DFT results

PBE0-D3(BJ)/SMD//B3LYP-D4 predicts that scission of the Hf–O linkage in Hf(OH)3–OTi(OH)3 (cluster representing doped or mixed HfO2) by HF in the presence of H3O⁺ in water (3 more waters included explicitly, 1 mol dm⁻³ etchant with its components already associated, metal first takes up the new ligand) (remark: this method missed its lab check; the change with temperature is unreliable; the metal has fewer neighbors than in many solids, so may react far more easily than its film; the metal may hold too few waters; ωB97M-V's barriers on metals are below measured ones; forms with a further bridge, which can be much lower, were left out) has a log10 of the Eyring rate per bond in s⁻¹ (80 °C, 1 mol/L of preassociated etchant) of 2.5.
r²SCAN+rVV10 predicts that an N atom (bonded to H and 2 C, and to Al of the surface) of intact adsorbed HNMe2 on clean a-Al2O3 slab (adsorbed at a surface density of 0.90 × 10¹⁴ per cm²) (remark: one small patch, and a learned potential made the glass) has a bond length N-H of 1.02 Å, a bond length N-C of 1.48 Å, a bond length N-Al (to the surface) of 1.99 Å and a height above the adsorbate-free surface's top heavy atom of 1.6 Å.